DFT results

r2SCAN predicts that diffusion of interstitial Ag in zircon-type hafnium orthosilicate (neutral charge state, unpaired electrons: 1) has an E_m along [0 0 1] of 0.08 eV.

r²SCAN on a learned potential's paths predicts that N vacancy migration in cubic zirconium titanium nitride ZrTi₇N₈ in No. 225 (path: the easiest) has a migration barrier of 3.09 eV.

r2SCAN gives diffusion of interstitial Ar in orthorhombic yttrium trifluoride (neutral charge state) (remark: In r2SCAN another form that isn't compact lies up to 0.2 eV below the one that the barrier counts from) an E_m along [0 1 0] of 0.31 eV and an upper-bound migration barrier for 3D percolation of 0.98 eV.

r2SCAN gives C migration by the vacancy mechanism in GeO2 in P42/mnm (rutile, on O's site, paired with a vacancy of O, charge 0, unpaired electrons: 2) (remark: In HSE06 the form with 0 unpaired electrons is 0.08 eV lower, and its own barrier is 2.84 eV) a 3D migration barrier of 2.81 eV and a highest saddle-point energy for solute jumps of 2.58 eV.

r²SCAN on a learned potential's paths gives B migration by the vacancy mechanism in Fe2AlB2 in Cmmm (path: the easiest) a migration barrier of 0.44 eV.

HSE06 on a learned potential's paths gives diffusion of interstitial As in CuAu-ordered Ga₂SbAs (path: the easiest) a migration barrier of 0.97 eV.

HSE06 predicts that diffusion of interstitial Hf in wurtzite aluminium nitride (4+ charge state) (remark: In r2SCAN a form with the displaced host atom further from the guest, or the host further rearranged, lies up to 0.6 eV below the lowest compact form) has a migration energy in the (0 0 1) plane of 1.79 eV.

HSE06 on a learned potential's paths predicts that La vacancy migration in monoclinic lanthanum yttrium selenide LaY₃Se₆ in No. 11 (ion charge: 3, path: the easiest) has a migration barrier of 1.43 eV.

CCSD(T) embedded in RPA+ gives C migration by the interstitial mechanism in AlAs (zinc-blende, charge -2) a 3D migration barrier of 1.00 eV.

r2SCAN gives vacancy-assisted diffusion of substitutional Ru on Zr sites in rock-salt zirconium mononitride (remark: The lowest form has the vacancy as far from the guest as the definition allows, so they may repel, and be kept together only by the definition) a 3D migration barrier of 2.71 eV.

r²SCAN on a learned potential's paths predicts that Ba vacancy migration in orthorhombic intermetallic BaCuGa₂ in No. 63 (path: the easiest) has a migration barrier of 0.24 eV.

RPA+ on r²SCAN's orbitals predicts that diffusion of interstitial Br in zinc-blende ZnTe (1+ charge state) (remark: The final single points moved r2SCAN's barrier by -0.15 eV, so it depends on the k-points, or on which electronic state a run finds; this method missed its lab check) has a 3D migration barrier of 0.53 eV.

r2SCAN gives Ti migration by the vacancy mechanism in SrTiO3 (tetragonal, charge -4) (remark: The elastic band doubled back on itself, so its highest point may not be the hop's lowest saddle; r2SCAN's structures in the smaller cell weren't those of the larger; not checked against measurements) an E_m (shortest jump, 3.90 Å) of 5.09 eV.

RPA+ on r²SCAN's orbitals gives vacancy-assisted diffusion of substitutional Mg on Hf sites in polar orthorhombic hafnium dioxide (6- charge state) (remark: The guest and the vacancy have formal charges of one sign, so they may repel, and be kept together only by the definition; this method missed its lab check) an E_m along [0 0 1] of 2.41 eV.

r2SCAN predicts that diffusion of interstitial In in bixbyite yttrium(III) oxide (3+ charge state) has a 3D migration barrier of 1.51 eV.

HSE06 predicts that diffusion of interstitial Mn in zinc-blende gallium(III) arsenide (2+ charge state, unpaired electrons: 5) has a 3D migration barrier of 0.77 eV.

CCSD(T) embedded in RPA+ gives diffusion of interstitial Cl in bulk 2H-tungsten disulphide (1+ charge state) (remark: In this method r2SCAN's two structures are level within 0.03 eV, so they probably aren't its own minimum and saddle, and its own barrier may be higher; The program warned of gap_may_close; this method missed its lab check) a diffusion barrier in the (0 0 1) plane of 0.00 eV.

HSE06 on a learned potential's paths predicts that Y vacancy migration in perovskite YGaO₃ in No. 62 (ion charge: 3, path: the easiest) has a migration barrier of 3.33 eV.

HSE06 on a learned potential's paths gives O vacancy migration in M-fergusonite lutetium orthoniobate (ion charge: -2, path: the easiest) a migration barrier of 0.62 eV.

HSE06 predicts that diffusion of interstitial K in zinc-blende cadmium(II) telluride (1+ charge state) (remark: this method missed its lab check) has a 3D migration barrier of 0.96 eV.

r²SCAN on a learned potential's paths gives diffusion of interstitial Ca in calciotantite (CaTa₄O₁₁) (ion charge: 2, path: the easiest) a migration barrier of 1.74 eV.

RPA+ on r²SCAN's orbitals gives Na migration by the interstitial mechanism in SiC (3C, charge +1) (remark: this method missed its lab check) a 3D migration barrier of 2.01 eV.

r2SCAN predicts that diffusion of interstitial Ru in zircon-type ZrSiO₄ (1+ charge state, unpaired electrons: 1) (remark: If the spin changes on the way, to 3 unpaired electrons, the barrier in r2SCAN could be as low as 1.00 eV; If the spin changes on the way, to 3 unpaired electrons, the barrier in HSE06 could be as low as 1.02 eV) has an energy barrier for migration in at least the [0 0 1] direction of 1.38 eV and an upper-bound migration barrier for 3D percolation of 3.21 eV.

HSE06 gives vacancy-assisted diffusion of substitutional In on Be sites in wurtzite beryllia (1- charge state) a migration energy in the (0 0 1) plane of 2.12 eV.